DFT results

[r²SCAN ΔSCF] tungstenite (tungsten disulphide) (P6₃/mmc), nearest-neighbor Mo_{W}–Cl_{S} pair, 2H polytype, at the measured lattice, charge +1, atom: Mo with 5 S at 2.39 to 2.40 Å and 1 Cl at 2.46 Å, part of the defect (remark: such values missed their lab check, which had only other elements): core-level Mo 3d binding-energy shift (relative to Mo on W's site at charge 0) = 0.64 eV, initial-state part of the Mo 3d shift (relative to Mo on W's site at charge 0) = 0.68 eV, final-state (screening) part of the Mo 3d shift (relative to Mo on W's site at charge 0) = -0.04 eV
[HSE06 ΔSCF on r²SCAN geometries] molybdenite (molybdenum(IV) sulfide) (P6₃/mmc), nearest-neighbor Se_{S}–O_{S} pair, 2H polytype, at the measured lattice, charge 0, atom: Mo with 1 O at 2.06 Å, 4 S at 2.39 to 2.41 Å and 1 Se at 2.52 Å, 2.1 Å from the defect (remark: such values missed their lab check, which had only other elements): core-level Mo 3d binding-energy shift (relative to the perfect crystal) = 0.18 eV